Simulation summary

With DFT-PBEsol, we obtain for Sc6AlSn in P4/mmm a lowest zone-centre optic mode frequency (negative when imaginary) of 103.2 1/cm, an e-ph resistivity at 300 K (I ∥ ab) of 77.82 uOhm cm, an e-ph resistivity at 300 K (I ∥ c) of 77.68 uOhm cm, an electron-phonon coupling constant λ of 0.912 and a 300 K electron mean free path of 2.002 nm.
Calculations on ScInPbCl6 in P312 (on the lattice of ScInPbBr6) with DFT (LDA) yield a lowest zone-centre optic mode frequency (negative when imaginary) of 20.67 1/cm.
Calculations on Ir2TiAl4 in No. 166 (at the lattice parameters of Ir2CuAl4) with PET-OMAD-S (machine-learned potential) yield a lowest zone-centre optic mode frequency (negative when imaginary) of 91.13 1/cm.
With MACE-MPA-0 (machine-learned potential), we obtain for MnAlTe in No. 216 (at the lattice parameters of MnRhTe) a lowest zone-centre optic mode frequency (negative when imaginary) of 100.1 1/cm.